compound  symmetry  functional  zero-frequency electronic refractive index  electronic dielectric constant  optical constant n at 589 nm  optical birefringence (λ → ∞)  double refraction for 589 nm light  E$_{onset}$ (direct absorption, α = 1/μm) [eV]
CaAgSb  Pnma  r2SCAN shifted to the HSE06 gap  3.63  13.2  4.57  0.153  0.856  1.20